Task: estimate the PBEsol on HSE06 geometries result for a substitutional palladium impurity at the silicon site (Pd_Si) in zinc-blende SiGe (an ordered alloy, charge -1, spin 1/2, about C1 symmetry, nucleus: Ge with 3 Si at 2.38 to 2.41 Å and 1 Pd at 2.42 Å, 2.42 Å from the atom with the most spin) (remark: not the lowest state that a search found; the ground state is unsure; sensitive to the k-mesh).
Answer: net spin on the atom (in its Voronoi cell) 0.092 electrons

Q: What does r2SCAN+rVV10//rev-vdW-DF2 give for the elementary step SiH2Cl2* → SiHCl2* + H* on NiSi(111) (Ni/Si termination, CH2CHCH2 precoverage 1.7 nm⁻²) (supercell area of 1.16 nm²) (remark: not checked against measurements)?
A: The reaction energy (each species adsorbed separately) is -1.48 eV.

Task: estimate the GGA-PBEsol result for Mn diffusion along the Σ5 (001) twist grain boundary in fcc Cu (remark: the same calculation in r2SCAN missed its lab check; may depend on the cell's width).
Answer: energy of the Mn interstitial or interstitialcy above the most stable state of Mn there 0.65 eV

Q: What does r2SCAN on r2SCAN+rVV10 geometries give for a surface N atom (bonded to 2 Ti; accepting an H bond from O; level with the adsorbate-free surface's top heavy atom) beside reacted O3 (split into HO2 (with H from the slab, on Ti) and O (on Ti)) on (111) face of TiN with NH filling all positions of the missing next nitrogen layer (1.08 nm⁻² coverage) (remark: an idealized termination; other products may be lower)?
A: The Bader charge of N (ground state) is -1.30 e and the Bader charge of N (with the core hole, counting its charge) is -1.17 e.

Q: What does rev-vdW-DF2 give for Co(CO)4* → Co(CO)3* + CO* on I-precovered, Si-terminated CoSi2(111) (5.4 I/nm²) (supercell area of 1.12 nm²) (remark: this method missed its lab check on clean surfaces' barriers; the barrier may be too high, as the path starts above the reactants' lowest state)?
A: The activation barrier from the adsorbed reactant is 0.42 eV and the energy of the transition state relative to the gas-phase reactant is -0.87 eV.

Task: estimate the r²SCAN result for interstitial H in amorphous Sn-Zn oxide (Sn:Zn = 1:2) (charge +1, as a hydroxyl whose O is bonded to Sn at 2.04 Å, Zn at 2.15 Å, with the next O 1.71 Å from H) (remark: a learned potential made the glass; this method's wavenumbers just missed their lab check).
Answer: harmonic O-H stretch wavenumber 3418 cm-1, O-H bond length 0.978 Å and Bader charge of H 0.60 e

Q: What does HSEsol give for a complex of a substitutional magnesium impurity at the silicon site and a substitutional fluorine impurity at the oxygen site (Mg_Si–F_O) in quartz (silicon dioxide) (space group P3_221) (energetically preferred configuration in each charge state) (remark: its two charges lie on unlike sites or axes; not checked against measurements)?
A: The transition level above valence band (0/-1) is 1.87 eV, the pressure coefficient of the transition level's height above the valence band (0/-1) is 11 meV/GPa and the pressure coefficient of the transition level's depth below the conduction band (0/-1) is 93 meV/GPa.

Task: estimate the RPBE//rev-vdW-DF2 result for Si2H6* → SiH3SiH2* + H* on Br-precovered, Si-terminated tetragonal MoSi2(112) (6.5 Br/nm²) (supercell area of 1.24 nm²) (remark: the surface itself rearranges; the layer rearranges into a higher form than its reference, and a lower one may exist; the layer has a lower arrangement that the search missed).
Answer: reverse activation barrier from the separately adsorbed products 1.18 eV

Q: What does r²SCAN give for R3m-structured InGaZnO4 with 7.7×10²⁰ La atoms per cubic centimeter in place of 6.25% of its Zn atoms (host crystal with unmixed Ga and Zn layers at its undoped r2SCAN lattice constants, regularly spaced neutral dopants, without spin-orbit effects) (remark: not checked against measurements)?
A: The dopant scattering potential for electrons (rms matrix element times cell volume, between states 0.60 Å⁻¹ apart and 1.09 eV from the band edge) is 13 eV Å³.

Q: What does HSE give for a complex of a substitutional silicon impurity at the zirconium site and a substitutional carbon impurity at the oxygen site (Si_Zr–C_O) in monoclinic zirconium dioxide (charge -1, spin 1/2, on the O site with 4 Zr at a mean 2.21 Å, about C1 symmetry, nucleus: Si with 3 O at 1.66 to 1.73 Å and 1 C at 1.86 Å, part of the defect, 1.86 Å from the atom with the most spin) (remark: this charge is never the stable one; the isotropic part lacks core polarization)?
A: The isotropic ²⁹Si hyperfine coupling a is 45.0 MHz and the axial ²⁹Si hyperfine coupling b (A∥ = a + 2b) is -1.41 MHz.

Q: What does B3LYP-D4/C-PCM give for the aqueous cleavage of the Si-O bond of SiF3-OTi(OH)3 (a cluster model of a silicate of Ti) by H3PO4 (3 further explicit waters, etchant at 1 mol/L, associative path) (remark: this method missed its lab check; the vibrations don't confirm a saddle; the metal has fewer neighbors than in many solids, so may react far more easily than its film; the metal may hold too few waters; forms with a further bridge, which can be much lower, were left out)?
A: The Gibbs energy rise at 25 °C (between the two points that set ωB97M-V's barrier) is 50.0 kJ/mol.

Task: estimate the r2SCAN ΔSCF result for a Ga atom (neighbours O at 1.88, 1.91, 1.94, 1.95 and 2.04 Å; nearest metal Ga at 3.13 Å) in amorphous In-Ga oxide (In:Ga = 1:5) (defect-free, quenched sample 3) (remark: not checked against measurements; a learned potential made the glass).
Answer: core-level Ga 2p binding-energy shift (relative to its element's mean in the defect-free film) -0.01 eV